We ran HSE06 on SnCaO2 (Pmmn, No. 59) and found that its computed band gap is 1.15 eV.

We ran HSE06 on Cd4AtI7 (Cm) and found that its computed band gap is 2.87 eV.

When tetragonal MoB (under 4 GPa pressure) is calculated with LDA, the density of states within about 0.2 eV of the Fermi level is 0.314 states/eV per atom.

When MoW2NbS8 (P3m1, No. 156) (uniaxial strain ∥ [1-100]: +2.4%) is calculated with rVV10, the computed band gap is 0.00 eV.

We ran PBEsol on Zn4GeSTe4 (I4mm, No. 107) and found that its density of states within about 0.2 eV of the Fermi level is 0.320 states/eV per atom.

When HfSiC2 (P6_3mc, No. 186) is calculated with PET-OMat-S (machine-learned potential), the bulk modulus is 160 GPa.

When CaIn2I4 (C2/m) is calculated with GW (G0W0 from r²SCAN), the computed smallest direct gap is 3.672 eV.

We ran PBEsol on Cu4Ta3 (I4/mmm, No. 139) and found that its density of states within about 0.2 eV of the Fermi level is 0.713 states/eV per atom.

When Al4Pt6CaSr (P6/mmm, No. 191) is calculated with HSE06, the bulk modulus is 140 GPa.

When Sn2GeC5 (Imm2) is calculated with HSE06, the computed band gap is 0.00 eV.

When C14H24Ge2 (C2/m, No. 12) (under 1 GPa pressure) is calculated with HSE06+D3, the lattice constant a is 13.71 Å, the lattice constant b is 10.35 Å, the lattice constant c is 5.472 Å, the density is 1.514 g/cm³, the mean distance to the nearest neighbour is 1.134 Å and the shortest distance from H to its first shell of neighbours is 1.081 Å.

We ran HSE06 on ordered CoGa0.8Al0.2 (P4/mmm, No. 123) and found that its computed band gap is 0.00 eV.

When BiBr2I (C2/m, No. 12) is calculated with LDA (remark: doubtful: it includes the strain energy of another functional's geometry), the formation energy is -0.94 eV/atom.

We ran PBEsol on InRbAsH (P6_3mc, No. 186) (remark: without LO-TO splitting) and found that its highest zone-center phonon is 1488 cm-1.

When LiAsO2 (P4/nmm) is calculated with rev-vdW-DF2, the median energy of the optical transitions is 3.255 eV.

We ran M08-HX on Al2In3B3P8 (P222, No. 16) (+2% (010) biaxial strain, out-of-plane dimension fixed) and found that its computed smallest direct gap is 3.322 eV.

When ordered Ga2Te0.75Se0.25 (Amm2, No. 38) is calculated with r2SCAN (remark: without LO-TO splitting), the highest zone-center phonon is 136 cm-1.

When V6CuTeSe (P-6) is calculated with SevenNet-l3i5 (machine-learned potential) (remark: doubtful: it relaxed to a cell whose proportions differ from the given one's by over 8%), the lowest optical phonon at the zone centre (negative if imaginary) is 56.60 cm⁻¹.

We ran HSE06 on Pd7Mo (I4/mmm, No. 139) ((100) biaxial strain, ε = -0.75%) and found that its density of states within about 0.2 eV of the Fermi level is 0.637 states/eV per atom, its energy relative to the unstrained cell is 1.275 meV/atom and its mean in-plane stress, positive in tension is -1.750 GPa.

We ran r²SCAN-L on InAu2 (C2/m, No. 12) and found that its formation energy is -0.12 eV/atom.

When Pd6Si (P4/mmm, No. 123) is calculated with OFR2, the volume is 14.8 Å³/atom.

We ran GFN1-xTB (tight binding) on PtS (P4_2/m, No. 84) ((100) biaxial strain, ε = +2%) and found that its computed band gap is 0.21 eV. In experiments on unstrained PtS (P42/mmc), the band gap is 0.64 eV (thermal gap).

We ran SevenNet-l3i5 (machine-learned potential) on Sn2ReS2Se4 (P3m1, No. 156) (remark: doubtful: it includes the strain energy of another functional's geometry) and found that its formation energy is -0.06 eV/atom.

When Al5RuCoTa (Pmm2, No. 25) is calculated with PBEsol, the bulk modulus is 158 GPa.